Calculated properties

r2SCAN+rVV10 predicts that Sr$_{14}$Sn$_3$As$_{12}$ [R3, rhombohedral] has a net magnetization of 0.0 μB per atom.

r2SCAN+rVV10 predicts that BiI3 [Imm2] has a formation energy per atom of -0.5 eV atom⁻¹. Measurements on BiI3 (R-3) find a formation enthalpy of -150.7 kJ/mol, or -0.3905 eV/atom (298 K).

optB86b-vdW predicts that thallium fluoride-II has a volumetric mass density of 8.63 g cm⁻³ and a formation energy with respect to competing phases of -212 meV atom⁻¹. Experimentally, TlF (Pbcm) has a density of 8.23 g/cm³ (277 K).

r2SCAN with spin-orbit coupling gives Ga3PTe3 [C2221] a valence-band-edge spin splitting calculated with r²SCAN of 0.000 meV, an α$_R$ (VBM, r2SCAN) of 0.15 eV Å, a uniaxial share of the spin texture around the valence band maximum, calculated with r2SCAN of 65 %, an overall weight of one spin axis in the VB-edge spin texture with the r2SCAN meta-GGA of 65 % and a CB-edge spin splitting Δ$_c$ from r2SCAN of 3 meV.

DFT-r2SCAN gives MgHgIn$_2$ [I4/mmm, tetragonal] a V/N of 23 Å³ per atom.

DFT-HSE06 gives CaHfO$_3$ (calcium hafnate) [Ima2, orthorhombic] a V/N of 13 Å³ per atom.

DFT-HSE06 gives K2Zn2BiP [Pmm2] a calculated bandgap of 0.2 eV.

DFT-r2SCAN predicts that P2PaRh2 [P-3m1] has a net magnetization of 0.0 μB per atom.

DFT-HSE06 predicts that Cs$_2$In$_2$Sb$_2$O$_7$ [P-3m1, trigonal] has a calculated bandgap of 4.4 eV.

a calculation of effective masses (r2SCAN on HSE06's structure, without spin-orbit coupling) predicts that TlLaO$_2$ [R-3m, rhombohedral] has a m$_h$* along the lightest direction of 0.74 m_e, a highest hole effective mass in any crystal direction of 0.84 m_e, an energy separation to the next band at the valence band maximum of 0.62 eV, a smallest vertical gap to the next band up among states near the conduction band edge of 2.38 eV and a minimum energy spacing between the highest and second-highest valence bands near the band edge of 0.54 eV.

DFT-r2SCAN predicts that Pd$_2$PtTl$_3$ [Cccm, orthorhombic] has a volumetric mass density of 13.02 g cm⁻³, a formation energy with respect to competing phases of -1 meV atom⁻¹, a cohesion energy of 3.58 eV atom⁻¹ and a DOS at E$_F$ of 0.40 per eV per atom.

G0W0 from r2SCAN gives orthorhombic sodium tantalate [Pnma, orthorhombic] a r2SCAN-based G0W0 direct–fundamental gap difference of 0.00 eV.

DFT-r2SCAN predicts that Zr$_9$Pt$_{11}$ [I4/m, tetragonal] has a calculated bandgap of 0.0 eV.

PET-MAD, anharmonic (SCPH), on a structure that the potential relaxed and DFT didn't predicts that Cs$_2$SnSb$_2$ [Ibam, orthorhombic] (temperature: 600) has a lowest static phonon frequency in the supercell at 600 K (SCPH, machine-learned potential) of 5 cm^-1, a static frequency of the softest cell-doubling mode at 600 K (SCPH, machine-learned potential) of 8 cm^-1, a static-limit frequency of the softest q = 0 optical phonon at 600 K from SCPH with a machine-learned force field of 34 cm^-1, a σ^A(600 K) from SCPH using an ML potential of 0.35, an equilibrium volume at 600 K (SCPH, MLIP) of 49.97 Å³ per atom and a SCPH phonon free energy at 600 K using a machine learning interatomic potential of -285.9 meV atom⁻¹.

DFT-r2SCAN gives Zn$_2$GaSbO$_6$ [R3, rhombohedral] a V/N of 11 Å³ per atom.

DFT-r2SCAN predicts that MgRh4Al3 [I4/mmm] has a net magnetization of 0.0 μB per atom.